{"formula": "C atom in an interstitial site of the asymmetric 22° (10 9̄ 1̄ 7)/(5 1̄1 6 7) GB in hcp Ru", "case": "site 1 of 101, sorted from most to least stable with an ML potential, 0.84 solute atoms nm⁻²", "xc": "r2SCAN", "remark": "the solute changed the boundary's structure; may depend on the cell's size", "minimum C–Ru separation [Å]": 2.02, "C solute Bader net charge [e]": -0.76, "Voronoi cell volume of the C solute [Å3]": 10.1}